Simulation summary

| Compound | Space group | Case | Functional | Density of states within about 0.4 eV of the Fermi level [states/eV per atom] |
|---|---|---|---|---|
| Cu6SnO8 | Fm-3m | under an applied pressure of 3 GPa | MGGAC | 0.429 |
| Ni8As2P | C2/m | +0.8% biaxial strain in the (001) plane | HISS | 0.286 |